Computed values

WC run on Sb2SeTe2, atomically thin sheet, uniaxially strained by -0.75% along a shortest lattice vector finished: mean electron mass = 0.10 m_e